Calculated properties

compound & symmetry & case & theory & remark & result \\
\hline
monoclinic NbBiSe$_4$ & P2/m, no. 10 & - & PBE+D3(BJ) & - & average DOS within approximately ±0.2 eV of the Fermi level 0.203 states/eV per atom \\
trigonal GaAuO$_2$ & P3m1, no. 156 & same cell size and shape as AuAlO$_2$ & PBE+D3(BJ) & doubtful & average DOS within approximately ±0.2 eV of the Fermi level 0.260 states/eV per atom \\
orthorhombic Al$_7$Co & Pmmm, no. 47 & (001) biaxial strain, ε = +1% & DFT (PBEsol) & - & average DOS within approximately ±0.2 eV of the Fermi level 0.360 states/eV per atom; strain energy 1.800 meV atom⁻¹; ⟨σ$_∥$⟩ (tension positive) 1.921 GPa \\
V2CN & P-3m1 & +2% uniaxial strain along [0001] & DFT (PBEsol) & - & average DOS within approximately ±0.2 eV of the Fermi level 0.881 states/eV per atom; spin polarisation in the vicinity of the Fermi level -3.05 %; largest local spin magnetic moment μ$_{spin}$ 0.071 Bohr magnetons; strain energy 6.982 meV atom⁻¹; σ (uniaxial, tension positive) 12.22 GPa \\
Ni4GeSi3 & Pm & - & revPBE & - & average DOS within approximately ±0.2 eV of the Fermi level 0.279 states/eV per atom \\
rhombohedral Ti$_3$WHfC$_5$ & R3m, no. 160 & - & DFT (r2SCAN) & - & average DOS within approximately ±0.2 eV of the Fermi level 0.203 states/eV per atom \\
CaLu2ZrCu4 & R-3m & - & DFT (PBE) & - & average DOS within approximately ±0.2 eV of the Fermi level 0.767 states/eV per atom \\
orthorhombic AlAgOSe & Pmm2, no. 25 & external pressure of 2 GPa & PBEsol+D3(BJ) & - & average DOS within approximately ±0.2 eV of the Fermi level 0.318 states/eV per atom; Fermi-surface average of v$_F$ 4.898 10⁵ m/s \\
monoclinic GeSi$_3$C$_3$Sn & Cm, no. 8 & (100) biaxial strain, ε = +0.5% & LAK & - & average DOS within approximately ±0.2 eV of the Fermi level 0.043 states/eV per atom \\
tetragonal IrLaGe$_3$ & I4mm, no. 107 & - & DFT (PBEsol) & - & average DOS within approximately ±0.2 eV of the Fermi level 0.306 states/eV per atom \\
tetragonal CoMnSrAs$_2$ & I$\bar{4}$m2, no. 119 & (001) biaxial strain, ε = +0.8% & DFT (LDA) & - & average DOS within approximately ±0.2 eV of the Fermi level 0.584 states/eV per atom \\
rhombohedral GaInNAs & R3m, no. 160 & -1% [0001] uniaxial strain & DFT (r2SCAN) & - & average DOS within approximately ±0.2 eV of the Fermi level 0.077 states/eV per atom \\
orthorhombic NbV$_3$C$_4$ & Cmmm, no. 65 & same cell size and shape as Ta$_3$NbC$_4$ & r²SCAN+rVV10 & - & average DOS within approximately ±0.2 eV of the Fermi level 0.615 states/eV per atom \\
BaZrIn6 & P4/mmm & - & revPBE & - & average DOS within approximately ±0.2 eV of the Fermi level 0.558 states/eV per atom \\
Si-II & - & - & DFT (LDA) & - & average DOS within approximately ±0.2 eV of the Fermi level 0.351 states/eV per atom; Fermi-surface average of v$_F$ 12.77 10⁵ m/s; intraband plasma frequency ω$_p$ (isotropic average) 10.65 eV; unscreened plasma energy in the basal plane 10.54 eV; free-carrier plasma energy in the c direction 10.85 eV; ρ × λ (directional average) 6.127 10⁻¹⁶ Ω m² \\
orthorhombic NiSi & Pnma, no. 62 & external pressure of 6 GPa & DFT (PBE) & - & average DOS within approximately ±0.2 eV of the Fermi level 0.258 states/eV per atom \\